Calculated properties

According to PBEsol, Nb$_{2}$Cd$_{3}$Sb$_{2}$P$_{2}$ (Cmm2, #35) (remark: doubtful: the cell and its end members may not have kept one structure) has a mixing enthalpy with respect to P$\bar{4}$3m Nb$_{2}$Cd$_{3}$P$_{4}$ and P$\bar{4}$3m Nb$_{2}$Cd$_{3}$Sb$_{4}$ of -29.06 meV per atom.